First-principles data

Calculations on magnesium titanium tin oxide (Mg2TiSnO6) (R3, rhombohedral) with DFT (r2SCAN) (remark: signs depend on the cell's orientation) yield a piezoelectric stress constant (e11) of -0.33 C/m², a piezoelectric stress constant (e14) of 0.02 C/m², a piezoelectric stress constant (e15) of 0.90 C/m², a piezoelectric stress constant (e22) of 0.53 C/m², a piezoelectric stress constant (e31) of 0.04 C/m² and a piezoelectric stress constant (e33) of 0.60 C/m².